Calculations on AcZnAsO (P4/nmm) with GGA-PBEsol (remark: doubtful: the gap is so narrow that the bands may be inverted) yield a reciprocal of the direction-averaged inverse hole effective mass of 0.288 m0.
With r²SCAN, we obtain for CsLiSeO₄ (F4̄3m, cubic) (remark: doubtful) a reciprocal of the direction-averaged inverse hole effective mass of 2.801 m0.
With rVV10, we obtain for MgSn₄ZnO₆ (Cm, monoclinic) a reciprocal of the direction-averaged inverse hole effective mass of 0.836 m0, a G_H of 14.25 GPa, a Young's modulus (Voigt–Reuss–Hill average) of 37.09 GPa and a polycrystalline Poisson's ratio ν (Hill average) of 0.301.
With rVV10, we obtain for a two-dimensional crystal of AgHS (Aem2, orthorhombic) (thickness of 2 layers) a reciprocal of the direction-averaged inverse hole effective mass of 0.422 m0.
Calculations on HRhS₂ (Pmn2₁, orthorhombic) with TPSS yield a reciprocal of the direction-averaged inverse hole effective mass of 0.918 m0.
Calculations on MgZrRhIn (F4̄3m, cubic) with vdW-DF-C09 yield a reciprocal of the direction-averaged inverse hole effective mass of 0.785 m0.
With GGA-PBEsol, we obtain for Ba₂PdTe (Imma, orthorhombic) a reciprocal of the direction-averaged inverse hole effective mass of 0.351 m0.
Calculations on CsYCdBr6 (P312) with r2SCAN+SOC (remark: doubtful) yield a reciprocal of the direction-averaged inverse hole effective mass of 2.449 m0.
Calculations on Hf₂Zr₃Se₁₀ (C2/m, monoclinic) with r2SCAN+D3(BJ) yield a reciprocal of the direction-averaged inverse hole effective mass of 0.543 m0.
Calculations on a two-dimensional crystal of ZrPtSSe₃ (Cm, monoclinic) (1-layer) with rVV10 (remark: doubtful) yield a reciprocal of the direction-averaged inverse hole effective mass of 0.369 m0.
Calculations on BaSr₃Cu₄O₆ (P1, triclinic) with r²SCAN (remark: doubtful: two programs disagree under PBEsol) yield a reciprocal of the direction-averaged inverse hole effective mass of 3.750 m0.
With EV93, we obtain for AcScTeO₆ (P312, trigonal) (remark: doubtful) a reciprocal of the direction-averaged inverse hole effective mass of 1.606 m0.
With GGA-PBEsol, we obtain for Ba2SrLa4O9 (R3) a reciprocal of the direction-averaged inverse hole effective mass of 2.688 m0 and an E_mix (ref. Ba₃La₄O₉ and Sr₃La₄O₉, both R3) of -1.626 meV atom⁻¹.
Calculations on RbAgS₃ (C2/c, monoclinic) with r²SCAN yield a reciprocal of the direction-averaged inverse hole effective mass of 1.686 m0.
With rVV10, we obtain for BiRhBr₆ (C2, monoclinic) (remark: doubtful) a reciprocal of the direction-averaged inverse hole effective mass of 2.208 m0.
Calculations on Ag₃TeSeS₂F (Cm, monoclinic) with TASK yield a reciprocal of the direction-averaged inverse hole effective mass of 0.841 m0 and a median of the energy distribution of optical transitions of 5.402 eV.
Calculations on In₂Al₂Ga₂Te₅Se (Cm, monoclinic) with r2SCAN+D3(BJ) yield a reciprocal of the direction-averaged inverse hole effective mass of 0.431 m0 and an E_mix (ref. In₂Ga₄Te₅Se and In₂Al₄Te₅Se, both Cm) of 0.534 meV atom⁻¹.
Calculations on Ca₂Bi₂O₇ (Imma, orthorhombic) with r²SCAN (remark: doubtful) yield a reciprocal of the direction-averaged inverse hole effective mass of 2.124 m0.
With r2SCAN+D4, we obtain for InAl4P4As (Imm2) (remark: doubtful) a reciprocal of the direction-averaged inverse hole effective mass of 0.370 m0.
With r²SCAN, we obtain for K₂B₄BiPO₁₂ (P1̄, triclinic) (remark: doubtful) a reciprocal of the direction-averaged inverse hole effective mass of 3.958 m0.
With r²SCAN, we obtain for Cu2GeSSe2 (Cmc21) (remark: doubtful) a reciprocal of the direction-averaged inverse hole effective mass of 1.022 m0.
With r2SCAN+D3(BJ), we obtain for SiAsS (P1̄, triclinic) a reciprocal of the direction-averaged inverse hole effective mass of 1.250 m0.
With rSCAN, we obtain for In2Al2PSbAs2 (Cmm2) a reciprocal of the direction-averaged inverse hole effective mass of 0.167 m0 and an E_mix (ref. In₂Al₂PAs₃ and In₂Al₂PSb₃, both Cmm2) of 18.83 meV atom⁻¹.
With GGA-PBEsol, we obtain for ZnCd2HgTe4 (P-42m) a reciprocal of the direction-averaged inverse hole effective mass of 0.093 m0 and an E_mix (ref. ZnHg₃Te₄ and ZnCd₃Te₄, both P4̄3m) of 1.411 meV atom⁻¹.
With PBEsol+D3, we obtain for Ba₅BiSbO₂ (Cm, monoclinic) a reciprocal of the direction-averaged inverse hole effective mass of 0.924 m0 and an E_mix (ref. Ba₅Bi₂O₂ and Ba₅Sb₂O₂, both C2/m) of 0.530 meV atom⁻¹.
Calculations on KAg2PSe4 (I-42m) with r2SCAN+rVV10 yield a reciprocal of the direction-averaged inverse hole effective mass of 0.424 m0.
Calculations on BaCuPS4 (I-4) with r2SCAN+SOC (remark: doubtful) yield a reciprocal of the direction-averaged inverse hole effective mass of 3.291 m0.
With HSE06, we obtain for Pb2GeO4 (Fddd) a reciprocal of the direction-averaged inverse hole effective mass of 0.944 m0 and an ω_max(Γ) of the simulation cell of 747.8 cm^-1.
With GGA-PBEsol, we obtain for Y₄HfZr₂O₁₂ (P1̄, triclinic) a reciprocal of the direction-averaged inverse hole effective mass of 1.936 m0 and an E_mix (ref. Y₄Zr₃O₁₂ and Y₄Hf₃O₁₂, both P1̄) of -3.120 meV atom⁻¹.
Calculations on AlGa3Ge4Se4 (Pm) with r2SCAN+D3(BJ) yield a reciprocal of the direction-averaged inverse hole effective mass of 0.202 m0, a G_H of 23.42 GPa, a Young's modulus (Voigt–Reuss–Hill average) of 58.08 GPa, an E_mix (ref. GaGeSe and AlGeSe, both R3̄m) of -1.885 meV atom⁻¹ and a polycrystalline Poisson's ratio ν (Hill average) of 0.240.
Calculations on Ag2Se3STa2O14 (Pm) with rev-vdW-DF2 (remark: doubtful) yield a reciprocal of the direction-averaged inverse hole effective mass of 4.987 m0.
Calculations on Rb2ZrCl4Br2 (I4/m) with LDA (remark: doubtful) yield a reciprocal of the direction-averaged inverse hole effective mass of 2.224 m0.